Crystal	Symmetry	Case	Functional	Remark	Work function [eV]
GdMn2Si2	I4/mmm	(100) facet, 5.8 Å thick layer	HSE03	doubtful	4.00
As2BaO8V	C2/m	(100) facet, 12.3 Å thick layer	vdW-DF2	-	6.78